Calculated properties

r2SCAN predicts that boron in an interstitial position (B_i) in orthorhombic manganese germanium nitride (remark: with one N atom pushed out of its site) has a volume change on inserting one B atom of 12.2 Å^3.

r2SCAN predicts that interstitial B in BaNiGe (Pnma) has a volume change on inserting one B atom of 13.2 Å^3 and a B-induced change in net cell magnetic moment (one atom added) of 0.00 Bohr magnetons.